First-principles data

r2SCAN run on Sr2MgAg4Zn3 [P-4m2] finished: spectral reflectance R(λ) at 450 nm = 78 %, spectral reflectance R(λ) at 550 nm = 80 %, spectral reflectance R(λ) at 633 nm = 81 %, spectral reflectance R(λ) at 650 nm = 81 %
r2SCAN run on BiInPd2 [P4/mmm, No. 123] finished: plasma frequency ωp = 6.24 eV, root-mean-square Fermi velocity = 8.61 ×10⁵ m/s, ρ0 × λ = 11.5 ×10⁻¹⁶ Ω m², lowest plasma frequency ωp = 5.68 eV, Drude plasma energy (maximum over directions) = 6.50 eV, product of bulk resistivity and mean free path (ρ0λ) along the optimal axis = 11.1 ×10⁻¹⁶ Ω m²
r2SCAN run on Ru5Sc2Si3 [P4/mbm, No. 127] finished: magnetization M = 0.00 Bohr magnetons per atom
r²SCAN+rVV10 run on La8IrSe4S3 [R-3m] finished: stiffness matrix element C11 = 121 GPa, stiffness matrix element C12 = 48.2 GPa, stiffness matrix element C13 = 56.7 GPa, stiffness matrix element C33 = 113 GPa, stiffness matrix element C44 = 48.1 GPa, stiffness matrix element C14 = -14.2 GPa
r2SCAN run on Al6PdCa2 [P-3m1, No. 164] finished: absorption cross section per unit volume of a small sphere in water from 400 to 700 nm = 15 μm²/μm³, absorption cross section per unit volume of a small sphere in water from 700 to 1350 nm = 4.1 μm²/μm³
r2SCAN run on ordered Mg0.5Zn0.5Pd3 [P4/mmm, No. 123] finished: reflectance dip wavelength = 610 nm, dip reflectance = 56 %
r²SCAN+U run on Ag2Cu2F7 [C2/m] finished: DOS at the Fermi level = 0.19 per eV per atom
r²SCAN+rVV10 run on C12H17BrO2 [P-1, No. 2] finished: n(C 2p) per atom summed over filled states = 2.8, occupied C 2p band centre relative to the VBM = -4.56 eV, n(H 1s) per atom summed over filled states = 0.7, occupied H 1s band centre relative to the VBM = -4.67 eV, n(O 2p) per atom summed over filled states = 4.6, occupied O 2p band centre relative to the VBM = -3.43 eV
r2SCAN run on PdBaAsO6 [P312, No. 149] finished: Ba-site Vzz = -18.5 ×10²¹ V/m², Ba quadrupolar asymmetry parameter ηQ = 0.00, magnitude of e²qQ/h at the Ba site = 106 MHz, highest nuclear quadrupole resonance frequency of barium = 52.9 MHz, As-site Vzz = 1.67 ×10²¹ V/m², As quadrupolar asymmetry parameter ηQ = 0.00
r²SCAN shifted to the HSE06 gap run on CsBiGeO4 [P21/m] finished: E_onset (direct absorption, α = 1/μm) = 4.75 eV, calculated E_onset − Eg = 0.04 eV, E_onset (direct absorption, α = 10/μm) = 5.07 eV, direct absorption coefficient at 589 nm = 0.00 per μm, ideal solar cell efficiency for a 0.5 μm thick absorber with direct absorption only = 0.0 %
r2SCAN run on VHfB3 [Cmcm, No. 63] finished: Hf 5d PDOS at EF (states/eV/Hf atom) = 0.18, V 3d PDOS at EF (states/eV/V atom) = 0.61, B 2p PDOS at EF (states/eV/B atom) = 0.043
r2SCAN run on Ba7Sc(BO3)6 [R-3] finished: n(O 2p) per atom summed over filled states = 5.1, barycentre of the filled part of the O 2p band referenced to the Fermi energy = -2.34 eV